Computed values

DFT (PBEsol) predicts that Ca3PSb (Pmm2) (-1.5% biaxial strain in the (010) plane) has a maximum distance from P to its first-shell neighbors of 2.867 Å and a perpendicular strain ε⊥ along the (010) normal of 0.886 %. DFT (PBE) predicts that orthorhombic AlGaNP (Pmm2, no. 25) ((001) in-plane biaxial strain of -0.5%) has a maximum distance from P to its first-shell neighbors of 2.315 Å and a perpendicular strain ε⊥ along the (001) normal of 0.533 %. DFT (PBE) predicts that β-Li3PO4 ((100) in-plane biaxial strain of -0.75%) has a maximum distance from P to its first-shell neighbors of 1.561 Å and a perpendicular strain ε⊥ along the (100) normal of 0.575 %. DFT (PBE) predicts that In2Ga2PSbAs2 (C2) (+1% uniaxial strain along [010]) has a maximum distance from P to its first-shell neighbors of 2.593 Å and a mean transverse strain ε_trans of -0.317 %.